Calculated properties

formula, method, total energy change from the initial state [eV]
"MoS2: monolayer MoS2 with 2 C and 2 H added, and 2 S removed, structure d334e3", PBEsol, 1.49
"Si: silicon with 1 As added and 3 Si removed, in charge state −1, structure 7729cd", PBEsol, -0.75